DFT results

PET-MAD-S 1.6+D3(BJ) (machine-learned potential) run on ordered ZnSe0.25Te0.75 in R3m, rhombohedral finished: single-crystal elastic constant C44 = 22.61 GPa
MACE-MPA-0 (machine-learned potential) run on GaAlBN3 in P3m1, trigonal finished: single-crystal elastic constant C44 = 98.96 GPa, Poisson's ratio νH in the Hill approximation = 0.315, Vickers hardness HV from an empirical formula = 13.69 GPa, polycrystalline longitudinal sound velocity = 8.717 km s⁻¹, polycrystalline transverse sound velocity = 4.528 km s⁻¹, θD^el = 715.9 K
PET-OMat-S (machine-learned potential) run on CsKAgSbCl6 in P42/mmc, tetragonal finished: single-crystal elastic constant C44 = 5.39 GPa, Poisson's ratio νH in the Hill approximation = 0.346, polycrystalline longitudinal sound velocity = 3.083 km s⁻¹, polycrystalline transverse sound velocity = 1.494 km s⁻¹, θD^el = 158.1 K
PET-OMat-S (machine-learned potential) run on TaHfWC3 in I4mm, tetragonal finished: single-crystal elastic constant C44 = 139.3 GPa, Poisson's ratio νH in the Hill approximation = 0.250, polycrystalline longitudinal sound velocity = 6.086 km s⁻¹, polycrystalline transverse sound velocity = 3.514 km s⁻¹, θD^el = 516.9 K
PET-OMAD-S+D3(BJ) (machine-learned potential) run on In3GaTe2Se2 in P3m1, trigonal finished: single-crystal elastic constant C44 = 10.27 GPa, Poisson's ratio νH in the Hill approximation = 0.304
MACE-MPA-0 (machine-learned potential) run on Ti3Co3GeSi2 in P-6, hexagonal finished: single-crystal elastic constant C44 = 117.0 GPa, Poisson's ratio νH in the Hill approximation = 0.322, polycrystalline longitudinal sound velocity = 6.765 km s⁻¹, polycrystalline transverse sound velocity = 3.464 km s⁻¹, θD^el = 488.4 K
PET-OMat-S (machine-learned potential) run on Fe6CoPt in P4/mmm, tetragonal finished: single-crystal elastic constant C44 = 108.4 GPa, Poisson's ratio νH in the Hill approximation = 0.312, polycrystalline longitudinal sound velocity = 5.134 km s⁻¹, polycrystalline transverse sound velocity = 2.686 km s⁻¹, θD^el = 387.1 K
SevenNet-0 (machine-learned potential) run on RuNiSi4 in R-3m, rhombohedral finished: single-crystal elastic constant C44 = 7.64 GPa, Poisson's ratio νH in the Hill approximation = 0.488, polycrystalline longitudinal sound velocity = 5.245 km s⁻¹, polycrystalline transverse sound velocity = 0.806 km s⁻¹, θD^el = 113.1 K
Stillinger-Weber (force field) run on Cd3SeTe2 in I-4m2, tetragonal finished: single-crystal elastic constant C44 = 26.68 GPa, Poisson's ratio νH in the Hill approximation = 0.287, polycrystalline longitudinal sound velocity = 3.611 km s⁻¹, polycrystalline transverse sound velocity = 1.972 km s⁻¹, θD^el = 206.7 K
SevenNet-0 (machine-learned potential) run on InBNSb in P3m1, trigonal (remark: doubtful: it relaxed to a cell whose proportions differ from the given one's by over 8%) finished: single-crystal elastic constant C44 = 16.10 GPa, Poisson's ratio νH in the Hill approximation = 0.364, polycrystalline longitudinal sound velocity = 3.783 km s⁻¹, polycrystalline transverse sound velocity = 1.747 km s⁻¹, θD^el = 224.5 K
Stillinger-Weber (force field) run on CdZn4SSe4 in R3m, rhombohedral finished: single-crystal elastic constant C44 = 28.86 GPa, Poisson's ratio νH in the Hill approximation = 0.300, polycrystalline longitudinal sound velocity = 4.557 km s⁻¹, polycrystalline transverse sound velocity = 2.434 km s⁻¹, θD^el = 284.1 K
MACE-MPA-0 (machine-learned potential) run on ordered AlP0.75As0.25 in I-42m, tetragonal finished: single-crystal elastic constant C44 = 60.07 GPa, Poisson's ratio νH in the Hill approximation = 0.302, Vickers hardness HV from an empirical formula = 6.524 GPa, polycrystalline longitudinal sound velocity = 7.524 km s⁻¹, polycrystalline transverse sound velocity = 4.008 km s⁻¹, θD^el = 481.1 K